Compound  Space group  System  Theory  Result
intermetallic Ru₈CuAl₇  I4/mmm  -  r2SCAN meta-GGA  mean density of states in a window of roughly ±0.4 eV centred on EF 0.777 states/eV per atom
HfO2  P42/nmc  (100) surface, 7.2 Å film  DFT (PBE)  ionization potential (IP) 5.91 eV